DFT results

Formula	Symmetry	System	Theory	Remark	Result	experiment
NaTa12Nb4W5Te2	P4/mmm	-	DFT-r2SCAN	-	calculated VBM–CBM gap 0.0 eV	-
orthorhombic Ga2 Pt5 Sc1	#55	-	DFT-r2SCAN	-	density 15.47 g/cm^3; formation energy with respect to competing phases 134 meV/atom; atomization energy per atom 5.54 eV/atom; density of states at the Fermi level 0.28 per eV per atom	-
CuAg5	P-62m	-	DFT-r2SCAN	-	shear modulus 28 GPa; Young's modulus of elasticity 78 GPa	-
triclinic Au2 O48 Sr16 Ti11 Zr3	#1	-	r²SCANh	-	volume per atom 12 Å3/atom	-
orthorhombic Ir1 Y1 Zn1	#62	-	DFT-r2SCAN	-	volume per atom 19 Å3/atom	-
hexagonal Bi2 Pt1 Rh2 Sn1	#194	-	r²SCAN+rVV10	-	volume per atom 21 Å3/atom	-
monoclinic Hg1 Lu2 O4	#12	-	the study of doping limits (r²SCAN, against HSE06's band edges)	-	p-type pinning energy relative to the VBM 1.09 eV	-
tetragonal Hg5 S4 Te1	#82	-	r²SCAN+rVV10	-	shear modulus 13 GPa; Young's modulus of elasticity 36 GPa	-
LiMg2InTe4	I-4	-	HSE06+D3	-	calculated Eg (direct) 2.56 eV; calculated fundamental gap including spin–orbit effects 2.26 eV; density 4.48 g/cm^3; formation energy with respect to competing phases 38 meV/atom	-
trigonal K2 Mg1 Ni1 O7 Si2	#149	-	r²SCAN+U	the magnetic order is undecided	largest local moment 1.73 μ_B; net magnetization 0.16 T; energy by which FM order is favored over the best competing order 0.0 meV per magnetic atom	-
rhombohedral lithium niobate	#161	-	DFT-r2SCAN	-	enthalpy of formation -2.8 eV/atom	formation enthalpy -1365.2 kJ/mol (hexagonal, 298 K)
monoclinic Al1 Cd2 O6 Sb1	#14	-	DFT-r2SCAN	-	net magnetization 0.0 μB/atom	-
rhombohedral In2 Ni3 Se1	#166	-	DFT-r2SCAN	-	shear modulus 21 GPa; Young's modulus of elasticity 55 GPa	-
orthorhombic P6 Sn2 Sr5	#55	-	DFT-r2SCAN	-	shear modulus 29 GPa; Young's modulus of elasticity 72 GPa	-
CrFePt2	P4/mmm	neutral Fe vacancy	DFT-r2SCAN	-	vacancy-induced Δμ_tot 2.64 μ_B	-
Ba4SrH4(CN2)3	P4/mbm	-	DFT-r2SCAN	-	net magnetization 0.0 μB/atom	-
monoclinic Cu2 Ge1 Hg1 S3 Se1(11-1) surface	#8	-	DFT-r2SCAN	-	surface energy σ 0.4 J m⁻²	-
monoclinic Hf3 S8 Si1	#12	-	r²SCAN+rVV10	-	density 4.99 g/cm^3; formation energy with respect to competing phases 40 meV/atom; atomization energy per atom 5.63 eV/atom	-
hexagonal C4 Pt1 Sr1	#191	-	DFT-r2SCAN	-	enthalpy of formation -0.2 eV/atom	-
monoclinic As1 Ba1 F1 Sr1	#14	-	HSE06+D3	-	net magnetization 0.0 μB/atom	-
monoclinic arsenic pentoxide (As2O5)	#15	-	DFT-r2SCAN	-	enthalpy of formation -1.2 eV/atom	As2O5 (P212121): formation enthalpy -921 kJ/mol (298 K)
trigonal B10 Hf4 Li2 Mg2 Na1	#156	-	DFT-r2SCAN	-	net magnetization 0.0 μB/atom	-
cubic Al3 O12 Pr3 V2	#230	-	DFT-HSE06	4f moments left out	largest local moment 1.57 μ_B; net magnetization 0.19 T	-
orthorhombic B4 H1 Si1 W4	#44	-	DFT-r2SCAN	-	volume per atom 10 Å3/atom	-